β-silicon carbide was studied in DFT (PBE), where its calculated Eg^dir equals 4.522 eV. In experiments on it, the smallest direct gap is 6.0 eV (3C, 298 K).